Hf2ZrTiN4 (space group P2/m) by PET-OMat-S (machine-learned potential) -> ΔH_f -1.79 eV/atom
Sc2GaN3 (space group I4/mmm) by LDA (remark: doubtful: it includes the strain energy of another functional's geometry) -> ΔH_f -1.61 eV/atom
La3AlO6 (space group Cmc21) by RPBE (remark: doubtful: it includes the strain energy of another functional's geometry) -> ΔH_f -3.24 eV/atom
FeSe (space group P4/nmm) by LDA (remark: doubtful: it includes the strain energy of another functional's geometry) -> ΔH_f -0.34 eV/atom; vs measured: formation enthalpy = -75.3 kJ/mol (298 K)
AlSc2N3 (space group Immm) by PET-MAD-S 1.6 (machine-learned potential) -> ΔH_f -1.89 eV/atom
Hf2Ni2Sn (space group P4/mbm) by r2SCAN (remark: doubtful: it includes the strain energy of another functional's geometry) -> ΔH_f -0.58 eV/atom
K2AgGaF6 (space group Fm-3m) by PBE -> ΔH_f -2.42 eV/atom
BiSbSeTe2 (space group R3m) by r²SCAN+D3(BJ) (remark: doubtful: it includes the strain energy of another functional's geometry) -> ΔH_f -0.23 eV/atom
HfZrTi2N4 (space group R-3m) by PET-MAD-S 1.6 (machine-learned potential) -> ΔH_f -1.94 eV/atom
Al4SbPAs2 (space group Pm) by PET-OMAD-S (machine-learned potential) -> ΔH_f -0.35 eV/atom
MgZnSSe (space group P3m1) by LDA (remark: doubtful: it includes the strain energy of another functional's geometry) -> ΔH_f -1.00 eV/atom
TaPbSe2 (space group P-6m2) by PBE -> ΔH_f -0.66 eV/atom
Pb2SiGeSn2 (space group P3m1) by PET-OMat-S (machine-learned potential) -> ΔH_f 0.24 eV/atom
Li3Ga2AlO6 (space group C2/m) by PBEsol -> ΔH_f -2.30 eV/atom
Ga4AlSb5 (space group R3m) by SevenNet-l3i5+D3(BJ) (machine-learned potential) -> ΔH_f -0.09 eV/atom
Sn2S3Se (space group Cm) by MACE-MPA-0+D3(BJ) (machine-learned potential) -> ΔH_f -0.52 eV/atom